DFT results

| compound | symmetry | case | functional | remark | result |
|---|---|---|---|---|---|
| C14 Laves phase CaCd<sub>2</sub> | - | structure optimized with r2SCAN | DFT (PBEsol) | - | ⟨v<sub>F</sub>⟩ 6.63 ×10⁵ m/s |
| a-C:H with a hydrogen content of 36 at.% (simulation cell C<sub>96</sub>H<sub>54</sub>) | - | one NH3 molecule | r2SCAN on r2SCAN+rVV10 geometries | not checked against measurements; the glass is a bond-switching model; for the intact gas, which may also react with the glass | E<sub>sol</sub> (most stable site, vs. free gas, < 0 if bound, median of 5 cells) -0.22 eV |
| monoclinic (P21/c) ZrO2 with Ce on 6.25% of the cation sites | - | clamped to the polar phase's (001) plane at 0% biaxial strain, in its own lowest orientation, one quasi-random Zr30Ce2O64 cell | DFT (PBEsol) | not checked against measurements | mean static relative permittivity at constant strain 21.5; static ε<sub>zz</sub> at fixed strain, z along the film normal, the long axis along z and the twofold axis normal to z 18.0; direction-averaged optical permittivity 5.47; lowest eigenvalue of the clamped static dielectric tensor 17.7; intermediate principal value of the clamped static dielectric tensor 22.8; largest principal static dielectric constant at fixed strain 24.0 |
| the gas-phase dissociation SnHI → SnH + I | - | - | B2GP-PLYP-D3(BJ)//ωB97X-D3(BJ) | not checked against measurements | BDE at 0 K 2.75 eV |
| single gas-phase pair of neutral Sn and Xe atoms | - | lowest-energy electronic state found | scalar-relativistic r2SCAN | - | highest occupied molecular orbital energy at a separation of 0.35 Å -2.00 eV; highest occupied molecular orbital energy at a separation of 0.4 Å -2.29 eV; highest occupied molecular orbital energy at a separation of 0.45 Å -5.19 eV; highest occupied molecular orbital energy at a separation of 0.5 Å -6.26 eV; highest occupied molecular orbital energy at a separation of 0.6 Å -4.97 eV; highest occupied molecular orbital energy at a separation of 0.7 Å -3.75 eV |
| β-trisilicon tetranitride | - | Zn<sub>i</sub> defect | DD-RSH-CAM | a lower state may be missing; this method missed its lab check on levels | zero-phonon line (ZPL) for electron capture at q = +2 3.59 eV; relaxation energy for electron capture in charge state +2 1.11 eV; ⟨ħω⟩ (e⁻ capture, initial q = +2) 71 meV; lower limit on the Huang–Rhys factor for electron capture by a center of charge +2 15.7; classical barrier for electron capture by multiphonon emission at a center of charge +2 1.39 eV; vertical emission energy for radiative electron capture by the +2 state 2.48 eV |
| 4H-SiC | P63mc | B on C's site next to P on C's site, in its lowest form at each charge | r2SCAN meta-GGA | not checked against measurements | lowest diagonal component of the elastic dipole tensor in its principal axes, for charge state +1 and a Fermi level at the valence band edge (positive if it swells the crystal) 16.4 eV; second-largest principal value of the elastic dipole tensor P<sub>ij</sub> at q = +1 with the Fermi level at the valence band edge (positive sign for expansion) 24.0 eV; P<sub>1</sub> in the +1 charge state for E<sub>F</sub> = E<sub>v</sub> (elastic dipole principal values ordered P<sub>1</sub> ≥ P<sub>2</sub> ≥ P<sub>3</sub>, positive for dilatation of the crystal) 28.2 eV |
| gaseous ZrHCl2 | - | name: dichlorohydridozirconium | ωB97M-V//ωB97X-D3(BJ) | - | Zr 4d contribution to the orbital from which the electron is removed in vertical ionisation 70 %; Zr 5s contribution to the orbital from which the electron is removed in vertical ionisation 24 %; weight of the vertical-ionisation hole orbital outside the span of the occupied free-atom shells 5 %; root-mean-square radius of the orbital emptied on vertical ionisation 1.5 Å |
| reaction IrO<sub>2</sub>(g) + e⁻ → IrO⁺(g) + O⁻(g) + e⁻ | - | - | r2SCAN-D4//ωB97X-D3(BJ) | not checked against measurements; includes a large, rough spin-orbit shift | reaction threshold energy from thermochemistry at 0 K 13.43 eV |
| gadolinium–cerium co-doped tetragonal Hf<sub>0.5</sub>Zr<sub>0.5</sub>O<sub>2</sub> (P42/nmc), on 12.5% and 6.25% of cation sites respectively, with 3.12% of O sites vacant as compensation | - | no applied stress, one SQS realization with cell contents Hf<sub>13</sub>Zr<sub>13</sub>Gd<sub>4</sub>Ce<sub>2</sub>O<sub>62</sub> | r2SCAN+rVV10 | not checked against measurements; the tetragonal cell is distorted, and is tetragonal only on average; nearer to cubic than to tetragonal | B<sub>H</sub> 212 GPa; shear modulus (Voigt–Reuss–Hill average) 86 GPa |
| α-quartz silicon(IV) oxide | P3<sub>2</sub>21 | N<sub>O</sub> defect, charge -1, atom: O with 2 Si at 1.59 to 1.66 Å, 2.8 Å from the defect | HSE06 ΔSCF on r2SCAN geometries | such values missed their lab check | O 1s core-level shift relative to the perfect crystal -1.51 eV |
| isolated slab with 8 metal-atom layers built from bulk ferroelectric Pca21 HfO<sub>2</sub> in the (101) orientation | - | polar axis along c, 1 HCl adsorbed on each surface per 36 Å² cell | r2SCAN on r2SCAN+rVV10 geometries | not checked against measurements; it may have no barrier to the lower form; sensitive to the arrangement of H; only metastable | vacuum level difference between the polar faces (positive minus negative) -2.31 eV |
| layered hexagonal (held flat) Al0.67Sc0.33N with O on 12.5% of the anion sites and compensating vacancies on 4.17% of the cation sites | - | stress-free, one quasi-random Al30Sc16N42O6 cell | r2SCAN+rVV10 | not checked against measurements | E − E<sub>wz</sub> 81.4 meV per formula unit |
| GeSi3 | P-4m2 | La on Si's site, an ordered alloy, on the 2g site with 2 Si + 2 Ge neighbours at a mean 2.38 Å | DD-RSH-CAM | - | nearest-neighbour La–Ge distance, charge state +1 2.82 Å; distance of the La atom from the lattice site, charge +1 1.08 Å; nearest-neighbour La–Si distance, charge state 0 2.92 Å; distance of the La atom from the lattice site, charge 0 1.03 Å; nearest-neighbour La–Si distance, charge state -1 2.82 Å; distance of the La atom from the lattice site, charge -1 1.11 Å |
| Ru(0001) surface carrying 11.9 adsorbed fluorine atoms per nm², with no termination before adsorption | - | removal of one surface atom as RuF(g), cell area 0.76 nm² | rev-vdW-DF2//r2SCAN+rVV10 | not checked against measurements; an upper bound | ΔE<sub>removal</sub> at the most favorable site found, with any ligands drawn from the surface 7.09 eV |
| aqueous oxidation of the Ge-Si bond of GeH-Si at a corner of a ten-atom cage cut from silicon and capped with H, as on a (111) face, with Si elsewhere (a cluster model of SiGe) by peracetic acid | - | 3 additional H2O treated explicitly, etchant at 1 mol dm⁻³, oxidation in one elementary step as an alternative to the lowest route found | LC-ωPBE-D3(BJ)/SMD//B3LYP-D4 | this method missed its lab check; ωB97M-V's barriers for Ge and SiGe are far above those from measured etch rates | maximum Gibbs energy rise from the reactants or any minimum to a later transition state at 25 °C 137.2 kJ mol⁻¹ |
| five-coordinate site of α-AlF<sub>3</sub>(01-12) | - | reaction Al(C2H5)* + F* + C2H6(g) → Al(C2H5)2* + HF(g) at a top Al atom (originally bonded to 5 F), cell area 1.92 nm² | rev-vdW-DF2//r2SCAN+rVV10 | not checked against measurements; a state may be metastable | ΔE of ligand uptake 3.63 eV |
| bare Ru(0001) versus methylated amorphous SiO<sub>2</sub> (a model of SiOCH), with 2.8 Si-CH<sub>3</sub> and 1.4 OH per nm² | - | initial uptake of bis(ethylcyclopentadienyl)ruthenium after the inhibitor aniline (100 Pa; a full layer wherever it stays), partial pressure of the precursor: 10 Pa | transition-state theory on rev-vdW-DF2//r2SCAN+rVV10 (no better than guessing on published processes) | this method missed its lab check on sticking probabilities; first steps on ideal surfaces, not a film's selectivity; one patch of a glass that a learned potential made; the limits are for a further step that takes 1 s or no time; the slab may have a lower form; this approach missed its lab check on selectivity; uptake on Ru(0001) may be too high; uptake on SiOCH is rough | log10 uptake-rate ratio, Ru(0001) over SiOCH, at 150 °C (lower bound) 19.1; log10(uptake rate on Ru(0001) / uptake rate on SiOCH) at 150 °C, upper limit 22.0 |
| OH-terminated amorphous Ta<sub>2</sub>O<sub>5</sub> (4.7 OH nm⁻²) | - | reaction [C2H5O]* + Ru(tmm)(CO)3 → [C2H5O]Ru(tmm)(CO)2* + CO (Ru(tmm)(CO)3 = tricarbonyl(trimethylenemethane)ruthenium) at a full inhibitor layer of ethanol (bound by EtOH + OH* → C2H5O* + H2O; 4.7 per nm²), less one molecule per cell,, supercell area of 1.27 nm² | rev-vdW-DF2//r2SCAN+rVV10 | not checked against measurements; one patch of a glass that a learned potential made; the slab has a lower form | E(adsorbed products) − E(separated reactants) 1.02 eV; reaction energy between isolated reactants and isolated products 1.16 eV |
| amorphous form of InGaZnO<sub>4</sub> | - | H atom (neighbours Zn at 1.75 Å (which has 4 O), In at 1.85 Å (4 O); nearest O at 2.37 and 2.67 Å) at interstitial H (charge -1; as H on metal; nearest metals Zn at 1.8 Å, In at 1.8 Å, In at 2.6 Å, In at 3.2 Å and Ga at 3.3 Å) | LAK on r2SCAN geometries | such values missed their lab check, which had only other elements; a learned potential made the glass; usually not the lowest form at this charge; includes a lasting rearrangement of the glass | C_Q(²H) 0.049 MHz; electric-field-gradient (EFG) asymmetry η 0.67 |
| the reaction TaH(CH3)3Cl* → Ta(CH3)3Cl* + H* on Al-terminated Al3Ta(110) | - | - | harmonic transition-state theory on r2SCAN+rVV10//rev-vdW-DF2 | the same calculation in rev-vdW-DF2 missed its lab check on barriers | lg(k<sub>fwd</sub>/s⁻¹) at 200 °C 7.6; lg(k<sub>fwd</sub>/s⁻¹) at 300 °C 8.6; lg(k<sub>fwd</sub>/s⁻¹) at 400 °C 9.3; lg(k<sub>rev</sub>/s⁻¹) at 300 °C, site-normalised, unit coverages 9.7 |
| reaction between surface-bound RhCl(CO)<sub>2</sub> and Al that leaves Rh(CO)<sub>2</sub> and AlCl adsorbed on a RhAl(110) surface terminated by both aluminum and rhodium | - | - | r2SCAN+rVV10//rev-vdW-DF2 | this method puts whole depositions too far uphill | reaction energy at infinite separation of the adsorbed species -1.59 eV |
| MgCl<sub>2</sub>(10-14) | - | reaction Mg* + Cl* + CH3OH(g) → Mg(OCH3)* + HCl(g) at a top Mg atom (originally bonded to 5 Cl), cell area 1.56 nm² | HSE06-D3(BJ)//r2SCAN+rVV10 | not checked against measurements | ΔE of ligand uptake 0.32 eV |
| TiI on the silicon-terminated (021) surface of C49-phase TiSi<sub>2</sub> (lattice parameters a < c < b) | - | - | rev-vdW-DF2 | this method missed its lab check | formation energy with Ti(s), HI(g) and H<sub>2</sub>(g) as reference states -2.65 eV |
| H<sub>3</sub>O⁺-mediated Si–C bond hydrolysis in SiF<sub>3</sub>–CH<sub>3</sub> (low-k SiCOH cluster model) in aqueous solution | - | 6 extra explicit H2O, [etchant] = 1 M, associative pathway | LC-ωPBE-D3(BJ)/SMD//B3LYP-D4 | this method missed its lab check; the change with temperature is unreliable; probably too high, as the hydronium must stay beside the bond | log10 of the pseudo-first-order Eyring rate constant per bond in s⁻¹ at 80 °C and 1 mol/L etchant -11.7; log10 of the pseudo-first-order Eyring rate constant per bond in s⁻¹ at 160 °C and 1 mol/L etchant -9.0 |
| surface-bound cyclohexa-1,3-diene on the (111) facet of Rh | - | chd: 1,3-cyclohexadiene | rev-vdW-DF2 | this method missed its lab check | adsorption energy (negative values indicate binding) -2.40 eV; E<sub>f</sub> (vs. CH<sub>4</sub>(g), H<sub>2</sub>(g)) 4.15 eV |
| zinc-blende aluminum monophosphide | - | Ge<sub>P</sub> defect, in the q = -1 charge state | r2SCAN meta-GGA | - | isotropic on-site force constant of Ge 12.9 eV/Å² |
| the gas-phase reaction InCl2(OtBu) → InCl(OtBu) + Cl | - | - | ωB97M(2)//PBE0-D3(BJ) | not checked against measurements | bond-breaking enthalpy at 298 K 366.1 kJ mol⁻¹ |
| HF<sub>2</sub>⁻-induced splitting of the Si–O bond in the borosilicate glass model Si(OH)<sub>3</sub>-OB(OH)<sub>2</sub> under aqueous conditions | - | 3 extra explicit H2O, [etchant] = 1 M, associative pathway | ωB97M-V/SMD//B3LYP-D4 | this method missed its lab check; the change with temperature is unreliable | maximum Gibbs energy rise from the reactants or any minimum to a later transition state at 80 °C 47.0 kJ mol⁻¹; log10 of the pseudo-first-order Eyring rate constant per bond in s⁻¹ at 80 °C and 1 mol/L etchant 5.9 |
| O vacancy occupied by a single H atom in amorphous In-Ga-Zn-O (In:Ga:Zn = 2:1:3) | - | Fermi level at E<sub>c</sub>, μ referenced to ½E[O<sub>2</sub>] and ½E[H<sub>2</sub>] | HISS | a learned potential made the glass; not checked against measurements; some of its traps are shallow in r2SCAN, and may ionise in a larger cell | standard deviation of the formation energy over sites, charge state -1 0.60 eV |
| TiN(111) ending in a complete oxygen layer at the would-be nitrogen sites, with every third O atom bonded to H | - | MoOCl4 adsorbed, supercell area of 0.93 nm² | optB88-vdW//r2SCAN+rVV10 | not checked against measurements; includes a rearrangement of the surface | molecular E<sub>ads</sub>, negative for exothermic adsorption -1.87 eV |
| (OH + H)/Si(100)-(2×1) (one pair per dimer, all OH on one side of the row) | - | C atom (bonded to 3 H and N; one of 10 alike) of intact adsorbed Ta(NMe2)5, adsorbed at an areal density of 0.85/nm² | r2SCAN ΔSCF on r2SCAN+rVV10 geometries | not checked against measurements | core-level C 1s binding-energy shift (relative to C bonded to 3 H and N in gaseous Ta(NMe2)5) -0.88 eV; initial-state part of the C 1s shift (relative to C bonded to 3 H and N in gaseous Ta(NMe2)5) 0.13 eV; final-state (screening) part of the C 1s shift (relative to C bonded to 3 H and N in gaseous Ta(NMe2)5) -1.01 eV |